First-principles data

We ran HSE06 with spin–orbit coupling on the Si1−xGex (x = 0.46875)/Si1−xGex (x = 0.75) heterojunction on a (001) Si0.25Ge0.75 substrate and found that its E_c(Si0.25Ge0.75) - E_c(Si0.53125Ge0.46875) is 0.292 eV, its E_v(Si0.53125Ge0.46875) - E_v(Si0.25Ge0.75) is -0.174 eV, its calculated band gap of Si0.53125Ge0.46875 is 0.807 eV and its calculated band gap of Si0.25Ge0.75 is 0.925 eV.
When I-42d CuAlTe2(110) on I-42d CdSnP2(110) is calculated with r²SCAN+rVV10 with HSE06 band edges (remark: not checked against measurements), the E_v(CuAlTe2) - E_v(CdSnP2) is 0.26 eV and the E_c(CuAlTe2) - E_c(CdSnP2) is 1.17 eV.
When crystalline NbTiC2 on amorphous Al2O3 with 4.5 O/nm² between them is calculated with r²SCAN with HSE06 band edges (remark: a learned potential made the glass; doubtful), the Schottky barrier height for holes is 4.407 eV.
When orthorhombic Cr3C2 (100)/rhombohedral GeSb2Te4 (0001) is calculated with r²SCAN+rVV10 (remark: this method failed a lab check: work of separation), the W_sep is 1.97 J m-2.
When monolayer MoO3 stacked on monolayer HfSe3 is calculated with r²SCAN+rVV10 with HSE06 band edges (remark: unreliable, as it has next to no gap; this method failed a lab check: barrier for holes), the E_v(HfSe3) - E_v(MoO3) is 2.533 eV.
We ran r²SCAN+rVV10 on the Pt (111)–Mo2N (100) (anti-anatase type) interface and found that its interlayer distance at the interface is 2.25 angstrom.
When Pm-3m HoHg(110) on Pnma GeS(001) is calculated with r²SCAN+rVV10, the shortest nearest-neighbour distance across the interface is 2.61 angstrom and the interfacial dipole energy is -0.83 eV.
When the AlAs1−xPx (x = 0.5625)/Ge heterojunction on a (110) Ge substrate is calculated with HSE06 with spin–orbit coupling, the E_v(AlAs0.4375P0.5625) - E_v(Ge) is -1.433 eV, the calculated band gap of AlAs0.4375P0.5625 is 1.990 eV and the calculated band gap of Ge is 0.716 eV.
We ran r²SCAN+rVV10 on P-3m1 SrZn2As2(0001) on Fm-3m LaP(100) and found that its W_sep is 1.00 J m-2, its shortest nearest-neighbour distance across the interface is 2.32 angstrom and its interfacial dipole energy is 0.99 eV.
We ran r²SCAN with HSE06 band edges on a film of BeCu on 3C-SiC (001) (remark: this method failed its lab check) and found that its Schottky barrier height for electrons is 0.57 eV and its Schottky barrier height for holes is 1.65 eV.
We ran r²SCAN+rVV10 with HSE06 band edges on the cubic AlSb (110)/cubic GaP (110) interface and found that its E_v(AlSb) - E_v(GaP) is 0.47 eV and its E_c(AlSb) - E_c(GaP) is -0.19 eV.
We ran r²SCAN+rVV10 on orthorhombic LaRh (010)/monoclinic La2SiO5 (10-1) and found that its shortest nearest-neighbour distance across the interface is 2.38 angstrom and its interfacial dipole energy is 0.37 eV.
When AgMg(110) on YOF(0001) (rhombohedral oxyfluoride structure) is calculated with r²SCAN+rVV10, the interlayer distance at the interface is 2.12 angstrom.
We ran dielectric-dependent PBE0 on amorphous Si0.9Hf0.1O2 on monolayer WS2 (remark: a learned potential made the glass; this method failed its lab check) and found that its calculated energy gap of the insulator is 9.132 eV.
When Cu2WS4 on InSe is calculated with HSE06 with r²SCAN's spin-orbit shift, the calculated band gap of InSe is 2.388 eV and the calculated band gap of Cu2WS4 is 2.485 eV.
When a film of GdB2 on 3C-SiC (110) is calculated with r²SCAN with HSE06 band edges (remark: this method failed its lab check; 4f levels left out), the Schottky barrier height for electrons is 0.69 eV and the Schottky barrier height for holes is 1.53 eV.
When O impurity at the As site of the NiAl(001)/GaAs(001) heterointerface (1.56×10¹⁴ per cm²) is calculated with DFT (r2SCAN) (remark: an idealized interface; this method failed its lab check on Si and Ge), the E_rel (As site, GaAs interior, main interface site = 0) is 2.03 eV, the E(As site, 7th GaAs atomic layer) − E(main interface site) is 1.97 eV, the ΔE vs. main interface site (As site, 3rd atomic layer of GaAs) is 0.91 eV and the energy on the As site in the first atomic layer of GaAs relative to the main interface site is 0.00 eV.
We ran r²SCAN+rVV10 on orthorhombic ScSi (001)/rhombohedral MgAl2Se4 (0001) and found that its shortest nearest-neighbour distance across the interface is 3.17 angstrom and its interfacial dipole energy is 0.32 eV.
When PtGa2 on ZnO(0001) is calculated with r²SCAN with HSE06 band edges (remark: this method failed its lab check), the Schottky barrier height for electrons is 0.00 eV and the Schottky barrier height for holes is 2.49 eV.
We ran r²SCAN+rVV10 on tetragonal Zr2Ni (211)/tetragonal MnPt (110) and found that its W_sep is 4.24 J m-2, its shortest nearest-neighbour distance across the interface is 2.39 angstrom and its Φ(Zr2Ni) − Φ(MnPt) is -0.61 eV.
We ran r²SCAN+rVV10 on cubic RuAl (110)/monoclinic Te2O5 (001) (remark: this method failed a lab check: work of separation) and found that its W_sep is 1.90 J m-2.
We ran DFT (r2SCAN) on AgCa in contact with Al2O3 (remark: a learned potential made the glass) and found that its vacuum work function of the separated metal slab is 2.738 eV and its work of separation W_sep without relaxation is 2.131 J m-2.
We ran DFT (r2SCAN) on a film of LaRh3 on diamond (111) and found that its specific interfacial energy is 3.18 J m-2.
When hexagonal Ti (10-10)/rhombohedral PtCoO2 (01-12) is calculated with r²SCAN+rVV10, the W_sep is 4.76 J m-2, the shortest nearest-neighbour distance across the interface is 1.97 angstrom and the Φ(Ti) − Φ(PtCoO2) is -1.07 eV.
When cubic Si (110)/cubic La2O3 (110) is calculated with r²SCAN+rVV10, the W_sep is 1.95 J m-2, the shortest nearest-neighbour distance across the interface is 1.69 angstrom and the interfacial dipole energy is 3.57 eV.
When the Mo (100)/ML InSe junction is calculated with r²SCAN+rVV10 (remark: the sheet didn't stay whole), the ideal work of separation (unrelaxed) is 4.779 J m-2, the equilibrium interlayer distance d_eq is 1.762 angstrom, the WF of the contact is 3.924 eV and the vacuum level shift on adding the 2D layer is 1.291 eV.
We ran r²SCAN+rVV10 with HSE06 band edges on TiNBr on SnSe2 (remark: this method failed a lab check: barrier for holes) and found that its E_v(SnSe2) - E_v(TiNBr) is 0.428 eV.
We ran r²SCAN+rVV10 on Cr(110) on MgO(001) (rock salt structure) (remark: this method failed a lab check: a work of adhesion's change between two substrates) and found that its W_sep is 0.90 J m-2, its effective work of adhesion min(W_sep, 2γ_metal) is 0.90 J m-2 and its contact angle θ is 136 °.
When the orthorhombic DyCl3 (010)/hexagonal Ca5P3O12F (10-11) interface is calculated with r²SCAN+rVV10 with HSE06 band edges (remark: 4f levels left out), the E_v(DyCl3) - E_v(Ca5P3O12F) is -0.89 eV and the E_c(DyCl3) - E_c(Ca5P3O12F) is -3.65 eV.
We ran r²SCAN with HSE06 band edges on crystalline Nb3HfC4 in contact with HfSiO4, with 4.5 O/nm² at the interface (remark: a learned potential made the glass; doubtful) and found that its Schottky barrier height for holes is 4.524 eV.
When the Zn0.6Sc0.4O1.03N0.11/GaN interface is calculated with DFT (r2SCAN) (remark: a learned potential made the glass), the insulator mass density ρ is 4.645 g cm⁻³ and the insulator's high-frequency relative permittivity ε_∞ is 4.348.
We ran r²SCAN+rVV10 with HSE06 band edges on the Re (0001)–LiF (001) (rock salt type) interface and found that its Schottky barrier height for electrons is 6.39 eV.